(10-10)-oriented Pt2SrGe surface (P6_3/mmc, no. 194), 3.8 Å thin film | r²SCAN | surface energy γ: 1.50 J m⁻²